Calculated properties

Q: What does HSE06 ΔSCF on r²SCAN geometries give for an In atom (neighbours O at 2.04, 2.07, 2.11, 2.19 and 2.34 Å; nearest metal Ga at 3.31 Å; 2.31 Å from the defect) at an O vacancy (charge +2; the missing O was bonded to 3 In; nearest metals In at 2.3 Å, In at 2.4 Å, In at 2.7 Å, Ga at 3.0 Å and Zn at 3.1 Å) in amorphous In-Ga-Zn oxide (In:Ga:Zn = 4:2:3) (remark: not checked against measurements; a learned potential made the glass; includes a lasting rearrangement of the glass; without the cell's charged background, about 0.2 eV higher per unit of positive charge)?
A: The ΔBE(In 3d) relative to the In mean in the defect-free film is 0.67 eV.

Task: estimate the DFT-r2SCAN result for a vacancy of Si next to interstitial H in alpha-quartz SiO2 (space group P3221) (charge -3, C1 symmetry, local vibrational mode: the highest of 3, mainly a stretch of O-H) (remark: may depend on the cell's size and k-points).
Answer: fractional contribution of the defect's hydrogen atom to the kinetic energy of the mode 0.91, fractional contribution to the kinetic energy of the mode from one oxygen atom located 1.05 Å from the defect hydrogen 0.08 and angle of the mode eigenvector to the crystallographic c axis at the defect's hydrogen atom 87 deg

Q: What does rev-vdW-DF2 give for HF adsorbed on F-precovered Mo(110) with 10.7 F atoms per nm² (simulation cell of 1.12 nm² in the surface plane) (remark: an adsorbed state may be short-lived; the layer has a lower arrangement that the search missed)?
A: The smallest bond length between F of the adsorbate and Mo of the surface is 2.28 Å and the F–H bond length in the adsorbate is 1.00 Å.

Q: What does r²SCAN-D4//ωB97X-D3(BJ) give for the IrF3 + OH dissociation channel of the isolated IrF3(OH) molecule (remark: not checked against measurements)?
A: The dissociation energy at 0 K is 3.58 eV.

Task: estimate the HSE06-D3(BJ)//r²SCAN+rVV10 result for the reaction Al* + 3 F* + SiCl4(g) → AlF2Cl(g) + SiFCl3(g) at the added Al atom (originally bonded to 5 F) on α-AlF3 (01-12) surface with one additional AlF3 unit on it (lateral cell area of 1.92 nm²) (remark: r2SCAN+rVV10 missed its lab check on which materials etch).
Answer: net reaction energy per atom removed 2.91 eV

Task: estimate the ωB97M-V//ωB97X-D3(BJ) result for the gas-phase ion-pair formation e⁻ + Ta(NMe2)4 → Ta(NMe2)3⁺ + NMe2⁻ + e⁻ (remark: not checked against measurements).
Answer: thermochemical threshold at 0 K 8.14 eV

Task: estimate the r²SCAN+rVV10 result for Sc_Ga at the 180° (10-10) domain wall in wurtzite GaN (inversion domain boundary of zigzag IDB* type, charge state 0, wall area per defect 99 Å²).
Answer: min. Sc bond length (most stable DW site) 2.04 Å, Bader charge on Sc at the lowest-energy domain-wall site 1.89 e, minimum bond length at Sc in the domain where the defect is lowest in energy 2.05 Å and net atomic charge of Sc from Bader analysis, preferred domain 1.90 e

Q: What does DFT-HSE06 give for mercury on the magnesium site in periclase (magnesium oxide) (global-minimum configuration found for each charge state) (remark: not checked against measurements)?
A: The ΔE_f (q = 0) at a hydrostatic volume change ΔV/V_0 = -1.5% is 193 meV, the ΔE_f (q = 0) at a hydrostatic volume change ΔV/V_0 = +1.5% is -185 meV, the formation energy shift for q = 0 under -2% in-plane biaxial strain on (001), energetically preferred orientation is 368 meV, the formation energy shift for q = 0 under +2% in-plane biaxial strain on (001), energetically preferred orientation is -325 meV, the E_form(ε = -1%) − E_form(ε = 0), uniaxial σ ∥ [110], q = 0, lowest-energy orientation is 82 meV and the E_form(ε = +1%) − E_form(ε = 0), uniaxial σ ∥ [110], q = 0, lowest-energy orientation is -82 meV.

Task: estimate the rev-vdW-DF2 result for Al(Me-amd)(CH3) surface species on Al/Ni-terminated NiAl(110) (Me-amd: N,N'-dimethylacetamidinate).
Answer: smallest bond length between Al of the adsorbate and Ni of the surface 2.34 Å, shortest bond from adsorbate Al to surface Al 2.96 Å, smallest bond length between N of the adsorbate and Al of the surface 2.23 Å, longest intra-adsorbate Al-C bond length 2.44 Å, longest intra-adsorbate Al-N bond length 2.02 Å and longest intra-adsorbate C-N bond length 1.47 Å

Q: What does HSE06 ΔSCF on r²SCAN geometries give for a nitrogen vacancy defect in sinoite (disilicon dinitride oxide) (charge +1, atom: N with 3 Si at 1.70 to 1.75 Å, 2.7 Å from the defect) (remark: such values missed their lab check)?
A: The N 1s core-level shift relative to the perfect crystal is 0.87 eV.

Q: What does HSE06 on r²SCAN geometries give for an O atom (bonded to 2 In, 1 Ga and 1 Zn at 1.94 to 2.24 Å) (the 3rd highest in coupling of 3 such) in amorphous InGaZnO_x (In/Ga/Zn molar ratio 2/2/1) (defect-free quenched configuration #1) (remark: such values missed their lab check; a learned potential made the glass)?
A: The nuclear quadrupole coupling constant C_Q of ¹⁷O is -1.09 MHz.

Q: What does PBE0-D3(BJ)//ωB97X-D3(BJ) give for the unimolecular decomposition of BrNO(g) to NO(g) and Br(g) (remark: not checked against measurements)?
A: The dissociation energy at 0 K is 1.24 eV.

Task: estimate the DFT (LDA) result for a parallel WS2 bilayer whose stacking order changes from AbA BcB to AbA CaC as one layer slides over the other (biaxial strain of -1%, stacking sequence read from the bottom up, capital letters denote anions) (remark: not checked against measurements).
Answer: lattice constant set equal to that of the correspondingly strained monolayer 3.100 Å, change in electrostatic potential difference across the slab (vacuum above minus vacuum below) 150.2 mV, switchable P_2D (half the absolute change in vertical dipole per area) 0.665 pC/m, energy barrier for interlayer sliding 16.85 meV per unit cell, barrier height per unit area along the sliding path 2.025 meV Å⁻² and maximum interlayer shear stress 581 MPa

Q: What does transition-state theory on rev-vdW-DF2//r²SCAN+rVV10 give for the reaction H* + H* → H2(g) (recombinative desorption) at neighbouring atoms of two dimers in one row (Si-H and Si-H) on otherwise clean Si(001)-2×1, with one C atom as the first atom's partner in its dimer (2.36 nm² cell) (remark: r2SCAN+rVV10 missed its lab check on barriers)?
A: The common logarithm of the reaction rate constant over the barrier (s⁻¹) at T = 400 °C is -0.4, the common logarithm of the reaction rate constant over the barrier (s⁻¹) at T = 600 °C is 2.8, the common logarithm of the reaction rate constant over the barrier (s⁻¹) at T = 800 °C is 4.8 and the common logarithm of the reaction rate constant over the barrier (s⁻¹) at T = 1000 °C is 6.1.

Q: What does r²SCAN+rVV10//rev-vdW-DF2 give for cyclo[C(CHCH3)CHCHCHCH]* + O* → cyclo[C(CHCH2)CHCHCHCH]* + OH* on Co(0001) (remark: not checked against measurements)?
A: The ΔE of reaction with adsorbates at infinite separation is -0.28 eV.

Task: estimate the LAK on r²SCAN geometries result for an In atom (bonded to 6 O; 2.69 Å from the defect) at an O vacancy holding one H (charge +1; as H on metal; the missing O was bonded to 4 In; nearest metals In at 2.2 Å, In at 2.3 Å, In at 2.5 Å, In at 2.7 Å and Zn at 2.9 Å) in amorphous indium-zinc oxide (5:1 In:Zn) (remark: such values missed their lab check, which had only other elements; a learned potential made the glass; the sign means little, as η is near 1).
Answer: QCC C_Q for In-115 119 MHz